Compound; Space group; Theory; Result
Ca4Ag3Si; R-3m; r2SCAN; "minimum Ca–Ag interatomic distance 3.09 Å; minimum Ca–Si interatomic distance 3.12 Å"
K2PmErTe4; P2/m; r2SCAN+rVV10; "mh* along a 0.37 mₑ; hole effective mass along the b axis 0.37 mₑ; effective mass of holes along c* 2.1 mₑ"
LiV3O3F7; P1; r2SCAN+U; "opposite-spin valence band edge below the VBM 0.27 eV; energy of the other spin channel's band edge above the conduction band minimum 0.01 eV"
ordered Cs0.5Rb1.5AgSb; Pm; r2SCAN+rVV10; "minimum Ag–Sb interatomic distance 2.69 Å; minimum Rb–Sb interatomic distance 3.70 Å; nearest-neighbour spacing d(Rb–Rb) 3.75 Å; minimum Cs–Rb interatomic distance 3.76 Å"
Rb4Np3PuO12; Fmmm; r2SCAN; ΔEf -2.94 eV atom⁻¹
NiIrSb; P4/nmm; r2SCAN; "minimum Ni–Sb interatomic distance 2.52 Å; minimum Ir–Sb interatomic distance 2.55 Å"
Hf2TiIn; I4/mmm; r2SCAN; "unscreened Drude plasma energy 2.65 eV; lowest unscreened intraband plasma energy over electric-field directions 1.69 eV; lowest plasmon energy 14.87 eV; αs (opaque sample) 43 %; visible light transmission (VLT) through a 10 nm film 21 %; hyperbolic bandwidth 0.00 eV"
K2Hg7; P-3m1; r2SCAN; "reflectance dip wavelength 670 nm; R at the reflectance dip 38 %"
Pd2CuAg; R-3m; r2SCAN; calculated electronic band gap 0.00 eV
Sc4Ti2Ge3N3; C2/c; r2SCAN; ΔEf -1.40 eV atom⁻¹
RbAmO2; R-3m; r2SCAN; "minimum Am–O interatomic distance 2.39 Å; minimum Rb–O interatomic distance 2.96 Å"
Rb3HgNi2F9; P-3m1; r2SCAN+U shifted to the HSE06 gap; "long-wavelength index of refraction 1.58; high-frequency relative permittivity 2.50; refractive index at a wavelength of 589 nm 1.60; long-wavelength birefringence 0.004; birefringence Δn at 589 nm 0.004; Abbe number 48"